When LiMgLa₂Co₂Si₄ [C222] is calculated with DFT-PBEsol (remark: doubtful), the density of states within about 0.2 eV of the Fermi energy is 0.730 states/eV per atom and the degree of spin polarisation around EF is -18.46 %.
When Ta₅RuGe₂ [P-4m2] is calculated with optB88-vdW, the density of states within about 0.2 eV of the Fermi energy is 0.434 states/eV per atom.
When Cu₂FeAlO₄ [P-3m1] (+3% biaxial strain parallel to (10-10)) is calculated with WC, the density of states within about 0.2 eV of the Fermi energy is 0.344 states/eV per atom, the degree of spin polarisation around EF is -97.11 % and the highest spin magnetic moment among all atomic sites is 1.039 μB.
We ran vdW-DF2 on Zr₆W [R-3] and found that its density of states within about 0.2 eV of the Fermi energy is 1.264 states/eV per atom.
We ran DFT-PBEsol on NiAl₂ [Fm-3m] and found that its density of states within about 0.2 eV of the Fermi energy is 0.432 states/eV per atom, its average band velocity magnitude at EF is 8.930 10⁵ m/s, its Voigt–Reuss–Hill shear modulus is 55.09 GPa, its Hill Young's modulus EH is 143.5 GPa, its C11 is 197.8 GPa and its C12 is 82.35 GPa.
When NaIn₂LaP₂ [P-3m1] is calculated with DFT-PBEsol, the density of states within about 0.2 eV of the Fermi energy is 0.664 states/eV per atom.
When CeAg3Bi2 [P-3m1] is calculated with r2SCAN+SOC, the density of states within about 0.2 eV of the Fermi energy is 1.159 states/eV per atom, the highest spin magnetic moment among all atomic sites is 0.998 μB and the maximum absolute local orbital moment is 0.410 μB.
We ran optB88-vdW on Cu₃SbSe₄ [I-42m] and found that its density of states within about 0.2 eV of the Fermi energy is 0.308 states/eV per atom.
When La₂Rh₃Zn [R-3m] is calculated with DFT (r2SCAN), the density of states within about 0.2 eV of the Fermi energy is 0.450 states/eV per atom, the Voigt–Reuss–Hill shear modulus is 35.72 GPa, the Hill Young's modulus EH is 97.24 GPa, the C11 is 170.2 GPa, the C12 is 66.21 GPa and the C13 is 94.92 GPa.
We ran v2-sregTM on Ti₄N₃ [I4/mmm] and found that its density of states within about 0.2 eV of the Fermi energy is 0.546 states/eV per atom.
When Ti₇Mn₂ [C2/m] (+0.8% biaxial strain parallel to (001)) is calculated with DFT-PBEsol, the density of states within about 0.2 eV of the Fermi energy is 1.059 states/eV per atom, the energy relative to the unstrained structure is 1.433 meV/atom and the mean in-plane normal stress in the tension-positive convention is 2.015 GPa.
When GdSc₂ZnN [P4/mmm] (P = 10 GPa) is calculated with TM, the density of states within about 0.2 eV of the Fermi energy is 0.695 states/eV per atom, the degree of spin polarisation around EF is -26.76 % and the highest spin magnetic moment among all atomic sites is 6.849 μB.